Si4C3Ge (P-43m), +3% biaxial strain in the (001) plane by MS-PBEl => energy relative to the unstrained cell 20.62 meV/atom, mean in-plane stress, positive in tension 8.609 GPa
Cs$_2$Al$_2$P$_2$S (C2/m, No. 12), (001) in-plane biaxial strain of +1% by PBEsol+D3(BJ) => energy relative to the unstrained cell 1.328 meV/atom, mean in-plane stress, positive in tension 0.832 GPa
InSiTe$_3$ (P$\bar{3}$1m, No. 162), (0001) in-plane biaxial strain of +2.4% by MACE-MPA-0+D3(BJ) (machine-learned potential) => energy relative to the unstrained cell 9.686 meV/atom, mean in-plane stress, positive in tension 2.016 GPa
wurtzite BeO, (10$\bar{1}$0) in-plane biaxial strain of -1% by Tersoff (force field) => energy relative to the unstrained cell 2.435 meV/atom, mean in-plane stress, positive in tension -5.357 GPa
Pb$_3$Sn$_2$SeTe$_4$ (I4mm, No. 107), ε_[100] = -1.2%, uniaxial by r²SCAN+rVV10 => energy relative to the unstrained cell 0.779 meV/atom, uniaxial stress, positive in tension -0.640 GPa
KHBr2 (R-3m), -3.6% uniaxial strain along [1-100], other dimensions held by vdW-DF-cx => energy relative to the unstrained cell 1.383 meV/atom, uniaxial stress, positive in tension -0.343 GPa
Ga$_2$S$_3$ (Imm2, No. 44), +1% biaxial strain in (001), no Poisson relaxation by DFT (PBEsol) => energy relative to the unstrained cell 0.893 meV/atom, mean in-plane stress, positive in tension 0.919 GPa
SnGeSi$_6$ (Pm, No. 6), +1.5% shear deformation between [100] and [001] by DFT (PBEsol) => energy relative to the unstrained cell 0.620 meV/atom, shear stress 0.606 GPa
IrAsTe (Pmn2$_1$, No. 31), +2% biaxial strain in (100), no Poisson relaxation by DFT (r2SCAN) => energy relative to the unstrained cell 16.71 meV/atom, mean in-plane stress, positive in tension 6.154 GPa
AuIn2 (Fm-3m), +1.6% uniaxial strain along [111] by HISS (remark: doubtful) => energy relative to the unstrained cell 1.810 meV/atom
Sr$_2$OI$_2$ (Ibam, No. 72), (100) in-plane biaxial strain of -1% by SCAN+rVV10 => energy relative to the unstrained cell 0.945 meV/atom, mean in-plane stress, positive in tension -0.458 GPa
TiMo3S2Se6 (P3m1), -4.5% biaxial strain in the (0001) plane by GFN1-xTB (tight binding) (remark: doubtful: it relaxed to a cell whose proportions differ from the given one's by over 8%) => energy relative to the unstrained cell 40.11 meV/atom, mean in-plane stress, positive in tension -7.906 GPa
In$_2$Ga$_2$AlAs$_5$ (I$\bar{4}$m2, No. 119), +1.6% biaxial strain in (001), no Poisson relaxation by DFT (PBEsol) => energy relative to the unstrained cell 5.424 meV/atom, mean in-plane stress, positive in tension 2.115 GPa
TaNb$_5$S$_6$ (P$\bar{3}$1m, No. 162), (0001) in-plane biaxial strain of +2% by TM (remark: doubtful) => energy relative to the unstrained cell 10.20 meV/atom
CoSi (Pnma, No. 62), +1% axial strain along [010] at fixed cross-section by GFN1-xTB (tight binding) (remark: doubtful: it relaxed to a cell whose proportions differ from the given one's by over 8%) => energy relative to the unstrained cell 0.721 meV/atom, uniaxial stress, positive in tension 1.719 GPa
zinc-blende CdTe (F-43m), +0.5% uniaxial strain along [111] by DFT (r2SCAN) => energy relative to the unstrained cell 0.092 meV/atom, uniaxial stress, positive in tension 0.260 GPa
ThNF (R$\bar{3}$m, No. 166), +2.25% biaxial strain in (0001), no Poisson relaxation by DFT (r2SCAN) => energy relative to the unstrained cell 16.77 meV/atom, mean in-plane stress, positive in tension 7.149 GPa
Be$_3$Zn$_2$SeTe$_4$ (R3m, No. 160), ε_[11$\bar{2}$0] = -0.75%, uniaxial by DFT (PBEsol) => energy relative to the unstrained cell 0.364 meV/atom, uniaxial stress, positive in tension -0.673 GPa
chalcopyrite ZnGeAs$_2$, (110) in-plane biaxial strain of +3.6% by r²SCAN+D3(BJ) => energy relative to the unstrained cell 26.71 meV/atom, mean in-plane stress, positive in tension 5.095 GPa
CdHfO3 (R-3), +2.4% biaxial strain in the (10-10) plane, other dimensions held by DFT (PBEsol) => energy relative to the unstrained cell 14.29 meV/atom, mean in-plane stress, positive in tension 6.946 GPa
CdZnS$_2$ (R3m, No. 160), +4.5% shear deformation between [0001] and [11$\bar{2}$0] by DFT (PBEsol) => energy relative to the unstrained cell 2.691 meV/atom, shear stress 0.879 GPa
BaZnTe2O7 (Ama2), -3% biaxial strain in the (001) plane, other dimensions held by DFT (PBEsol) => energy relative to the unstrained cell 17.97 meV/atom, mean in-plane stress, positive in tension -7.286 GPa
2H-WS$_2$, (0001) in-plane biaxial strain of +2% by GFN1-xTB (tight binding) (remark: doubtful: it relaxed to a cell whose proportions differ from the given one's by over 8%) => energy relative to the unstrained cell 9.774 meV/atom, mean in-plane stress, positive in tension 4.455 GPa
Zr$_3$N$_4$ (R$\bar{3}$m, No. 166), (0001) in-plane biaxial strain of +1.6% by PET-OMAD-S (machine-learned potential) => energy relative to the unstrained cell 8.774 meV/atom, mean in-plane stress, positive in tension 6.946 GPa